formula, symmetry, system, theory, remark, result
OsSe2, Pa-3, (100) surface, "PET-MAD, on structures that it relaxed and DFT didn't", "on (100), next to Os", "barrier to splitting gaseous CH4 by a learned potential, which relaxed the structures 0.20 eV; barrier to splitting adsorbed CH4 by a learned potential, which relaxed the structures 0.55 eV; transition-state energy for splitting CH4 by a learned potential, which relaxed the structures 0.20 eV; energy of CH4's fragments side by side by a learned potential, which relaxed the structures 0.13 eV"
MnAl₃, No. 139, (112) face, "PET-MAD, on structures that it relaxed and DFT didn't", "on (112), next to Mn", "barrier to splitting gaseous CH4 by a learned potential, which relaxed the structures 0.966 eV; barrier to splitting adsorbed CH4 by a learned potential, which relaxed the structures 1.06 eV; transition-state energy for splitting CH4 by a learned potential, which relaxed the structures 0.97 eV"
L12 CoPt₃, -, (111) face, "PET-MAD, on structures that it relaxed and DFT didn't", "on (111), C next to Co, H to Co and Pt", "barrier to splitting gaseous CH4 by a learned potential, which relaxed the structures 0.27 eV; barrier to splitting adsorbed CH4 by a learned potential, which relaxed the structures 0.41 eV; transition-state energy for splitting CH4 by a learned potential, which relaxed the structures 0.27 eV"